First-principles data

Ba2RuNbO6 (P4/mmm), uniaxially strained by +3% along [110], zero transverse strain / DFT (PBEsol) / net magnetization 0.11 μB/atom